At the r²SCAN level, GaAsP2Se6 (P2_1) shows a mean electron mass of 0.71 m_e. According to WC, rocksalt BaTe (+2.4% uniaxial deformation along [001]) has a computed band gap of 1.48 eV. According to GGA-PBE, In2GaAlAs4 (Pm) (+3% biaxial strain in the (100) plane, other dimensions held) has a mean distance to the nearest neighbour of 2.578 Å, a shortest distance from Al to its first shell of neighbours of 2.509 Å and a longest distance from Al to its first shell of neighbours of 2.604 Å. At the GGA-PBEsol level, Ir3NiGe2Si2 (Pm) shows a volume of 14.3 Å³/atom.